r2SCAN gives trigonal ordered Si₀.₅Ge₀.₅ (#156) a lowest zone-center optical phonon frequency (negative if imaginary) of 61.81 1/cm.
HISS gives tetragonal Ba₄GeP (#123) (remark: without LO-TO splitting) a top zone-centre optical mode of 190 1/cm.
PBEsol gives cubic MgTiRhAl (#216) a ΔEf of -0.55 eV per atom.
HSE06 gives La2ZrN3 (P-3m1) a calculated bandgap energy of 0.00 eV.
PET-OMat-S (machine-learned potential) predicts that cubic RbTcF₆ (#225) (+3% biaxial strain in the (110) plane) has a mean atomic volume of 26.9 A^3/atom.
PBEsol predicts that tetragonal Sr₃Sc₂Au₂O₅Se₂ (#139) has a lowest zone-center optical phonon frequency (negative if imaginary) of -66.49 1/cm.
r2SCAN gives Hf2N2S (P63/mmc) a unit-cell edge length a of 3.571 Å, a cell parameter along the c axis of 12.75 Å, a calculated density of 9.832 g cm⁻³, a mean distance to the closest neighbouring atom of 2.245 Å and a shortest interatomic distance involving Hf of 2.108 Å.
r2SCAN gives cubic VCr (#221) (on the lattice of VMo) a net magnetization of 0.00 μB/atom.
HISS gives orthorhombic ZnPt₂In (#25) an average DOS within approximately ±0.2 eV of the Fermi level of 0.222 states/eV per atom and an avg. Fermi velocity vF of 13.09 10⁵ m/s.
r²SCAN+rVV10 predicts that trigonal GaPSiSe (#156) has a mean atomic volume of 22.5 A^3/atom.
PET-OMAD-S (machine-learned potential) predicts that tetragonal Mg₆ZnO₇ (#139) (+0.8% biaxial strain in the (110) plane) has a mean atomic volume of 9.5 A^3/atom.
HSE06+BSE predicts that Ba2Y2O5 (C2/m) has a binding energy of the lowest zero-momentum exciton of 0.602 eV and a BSE refractive index at 589 nm of 2.031.
HSE06 predicts that tetragonal In₂GaP₃ (#119) (-0.75% biaxial strain in the (001) plane) has a calculated bandgap energy of 1.66 eV.
r2SCAN gives rhombohedral Sr₂AsBr (#166) (+3.6% biaxial strain in the (0001) plane) a static dielectric constant of 13.1.
r2SCAN gives orthorhombic B₄P₂AsSb (#25) (at 15 GPa) a unit-cell edge length a of 3.269 Å, a cell length b of 6.551 Å, a cell parameter along the c axis of 4.655 Å, a calculated density of 5.028 g cm⁻³, a mean distance to the closest neighbouring atom of 1.971 Å and a shortest P nearest-neighbour distance of 1.931 Å.
HSE06 predicts that tetragonal AgF (#139) (remark: doubtful) has a calculated bandgap energy of 1.00 eV. Experiment gives AgF (phase not stated) a band gap of 2.8 eV (single crystal, indirect).
LDA (VWN) gives hexagonal BaAgCu (#187) an average DOS within approximately ±0.2 eV of the Fermi level of 0.439 states/eV per atom and an avg. Fermi velocity vF of 5.355 10⁵ m/s.
r²SCAN+D3(BJ) gives monoclinic Al₂S₂Te (#12) a calculated density of 3.428 g cm⁻³, a mean distance to the closest neighbouring atom of 2.343 Å, a unit-cell edge length a of 21.38 Å, a cell length b of 3.667 Å, a cell parameter along the c axis of 6.093 Å and a β angle of the conventional unit cell of 94.61 degrees.
PET-MAD-S 1.6 (machine-learned potential) predicts that rhombohedral ordered In₀.₂Ga₀.₂Al₀.₆N (#160) (remark: without LO-TO splitting) has a top zone-centre optical mode of 830 1/cm.
r2SCAN gives V4W (I4/m) a mean atomic volume of 13.8 A^3/atom.
LDA gives FeNiSi2 (P4/mmm) (remark: doubtful: it includes the strain energy of another functional's geometry) a ΔEf of -0.47 eV per atom.
LAK gives trigonal Sb₅AlN₃P₃ (#156) a calculated bandgap energy of 0.22 eV.
PBEsol predicts that tetragonal ScZrNi₂ (#123) has a lowest zone-center optical phonon frequency (negative if imaginary) of 107.8 1/cm.
HSE06 gives trigonal SrZn₂F₆ (#162) a calculated bandgap energy of 7.09 eV.